DFT results

magnesium zinc potassium fluoride MgZnK2F6 (space group #225) by PBEsol → atomic volume 13.0 Å^3/atom
cesium sodium copper sulfide CsNa2CuS2 (space group #139) by PBEsol → atomic volume 27.3 Å^3/atom